DFT results

Task: estimate the PET-OMat-S (machine-learned potential) result for tetragonal NbMoN (P4/nmm).
Answer: arithmetic mean of the Voigt and Reuss shear moduli 141.3 GPa, Young's modulus E in the Hill approximation 362.7 GPa, C11 456.3 GPa, C12 229.8 GPa, C13 162.9 GPa and C33 492.1 GPa